a test of r²SCAN+U's magnetic order (no splitting calculated) predicts that iron antimonate (P2/c) has a mean altermagnetic spin-splitting energy calculated with the HSE06 hybrid functional of 0.000 eV.
a study of an altermagnet's splitting in HSE06 (with r²SCAN's k-mesh correction) predicts that CuGaO(PO<sub>4</sub>) (C2/c) (remark: from a coarse k-mesh) has a mean altermagnetic spin-splitting energy calculated with the HSE06 hybrid functional of 0.048 eV.
a study of an altermagnet's splitting in HSE06 (with r²SCAN's k-mesh correction) predicts that NiThSe<sub>3</sub> (Pnma) (remark: from a coarse k-mesh) has a mean altermagnetic spin-splitting energy calculated with the HSE06 hybrid functional of 0.042 eV.
a test of r²SCAN+U's magnetic order (no splitting calculated) predicts that NaMnVF6 (P42nm) has a mean altermagnetic spin-splitting energy calculated with the HSE06 hybrid functional of 0.000 eV.
a study of an altermagnet's splitting in HSE06 (with r²SCAN's k-mesh correction) predicts that Mn<sub>2</sub>SbN<sub>3</sub> (Cmc2<sub>1</sub>) (remark: from a coarse k-mesh) has a mean altermagnetic spin-splitting energy calculated with the HSE06 hybrid functional of 0.040 eV.
a study of an altermagnet's splitting in HSE06 (with r²SCAN's k-mesh correction) predicts that Sr<sub>2</sub>FeInO<sub>5</sub> (Ima2) (remark: from a coarse k-mesh) has a mean altermagnetic spin-splitting energy calculated with the HSE06 hybrid functional of 0.002 eV.
a test of r²SCAN+U's magnetic order (no splitting calculated) predicts that manganese(III) oxide (C2/c) has a mean altermagnetic spin-splitting energy calculated with the HSE06 hybrid functional of 0.000 eV.
a study of an altermagnet's splitting in HSE06 (with r²SCAN+rVV10's k-mesh correction) predicts that Mn<sub>2</sub>TaAs<sub>2</sub>F<sub>3</sub> (Cm) (remark: from a coarse k-mesh) has a mean altermagnetic spin-splitting energy calculated with the HSE06 hybrid functional of 0.056 eV.
a study of an altermagnet's splitting in HSE06 (with r²SCAN's k-mesh correction) gives NiMnFeCl<sub>6</sub> (Pnn2) (remark: from a coarse k-mesh) a mean altermagnetic spin-splitting energy calculated with the HSE06 hybrid functional of 0.094 eV.
a study of an altermagnet's splitting in HSE06 (with r²SCAN+U's k-mesh correction) gives LiV4OF7 (P4mm) (remark: from a coarse k-mesh) a mean altermagnetic spin-splitting energy calculated with the HSE06 hybrid functional of 0.191 eV.
a test of r²SCAN+rVV10's magnetic order (no splitting calculated) gives thortveitite-type Mn2P2O7 (C2/m) a mean altermagnetic spin-splitting energy calculated with the HSE06 hybrid functional of 0.000 eV.
a test of r²SCAN+U's magnetic order (no splitting calculated) gives K<sub>4</sub>ScCr<sub>2</sub>F<sub>12</sub> (Imma) a mean altermagnetic spin-splitting energy calculated with the HSE06 hybrid functional of 0.000 eV.